Calculated properties

| Crystal | Case | Method | Calculated bandgap energy [eV] |
|---|---|---|---|
| GaSe (gallium selenide) | free-standing 2D crystal, 2L, θ = 180°, Se-over-hollow registry | DFT-HSE06 | 2.29 |